{"formula": "L10 TiGa", "sg": "P4/mmm", "xc": "PBEsol", "length of lattice vector a [Å]": 2.777, "c-axis lattice parameter [Å]": 3.913}